First-principles data

LAK on r²SCAN geometries predicts that α-phase Ga2O3 (R-3c) where Ce occupies 1.56% of the Ga sites, dopant density 6.5 × 10²⁰ cm⁻³ (periodic array of neutral dopants, at the undoped r2SCAN lattice, no spin-orbit coupling) (remark: not checked against measurements; dopant states pin the Fermi level, so the carrier count is an estimate) has a mean energy of the second-lowest minority-spin Ce f level in the conduction band (above the valence band edge) of 7.05 eV, a bottom of the second-lowest minority-spin Ce f level in the conduction band (above the valence band edge) of 7 eV, a top of the second-lowest minority-spin Ce f level in the conduction band (above the valence band edge) of 7.09 eV, a filling of the second-lowest minority-spin Ce f level in the conduction band of 0.0 % and a share on Ce of the second-lowest minority-spin Ce f level in the conduction band of 74 %.